Simulation summary

Compound  Space group  System  Method  Work function [eV]
(001) orthorhombic Mn3Co surface  Cmcm, #63  -  r2SCAN meta-GGA  4.59
VRh  I41/amd  (112) surface  r2SCAN meta-GGA  4.66
(331) cubic Co3Zn surface  Fm-3m, #225  -  r2SCAN meta-GGA  4.65
(101) monoclinic MnCoSi2 surface  P21, #4  -  r2SCAN meta-GGA  4.80
(114) tetragonal FePt2Cu surface  I4/mmm, #139  -  r2SCAN meta-GGA  4.52
Ca3MgFe4Sn12  P42/mmc  (110) surface  r2SCAN meta-GGA  3.91
(10-10) trigonal Co2Ni surface  P-3m1, #164  -  r2SCAN+rVV10  4.71
(201) cubic V6RuTl surface  Pm-3, #200  -  r2SCAN meta-GGA  4.25
Nb4BN2  Cmcm  (130) surface  r2SCAN meta-GGA  3.68
(122) orthorhombic FeCo2B surface  Pnma, #62  -  r2SCAN meta-GGA  4.68
(331) cubic Mn2NbGa surface  Fm-3m, #225  -  r2SCAN+rVV10  3.92
Bi3RhZrIr3O14  R-3m  (11-20) surface  DFT (PBEsol)  4.56
(110) orthorhombic SmRu2B2 surface  Fddd, #70  -  r2SCAN meta-GGA  4.50